{"formula": "clean amorphous Al2O3 surface", "case": "surface Al atom (bonded to H and 3 O; level with the adsorbate-free surface's top heavy atom) beside reacted SiH4 (split into SiH3 (on O) and H (on Al)), coverage 0.90 per nm²", "xc": "PBEsol ΔSCF on r²SCAN+rVV10 geometries", "remark": "its lab check passed, but had no case like this; one small patch, and a learned potential made the glass; its calibration, in a metal, may not carry over; other products may be lower", "Al 2p3/2 XPS peak position on a binding-energy scale zeroed at the adsorbate-free surface's vacuum level and calibrated with one measured line [eV]": 79.15}